Computed values

Compound; Space group; Theory; Largest spin moment on one atom [μB]
Sr2UNiO6; Fm-3m; hybrid DFT (HSE06); 1.692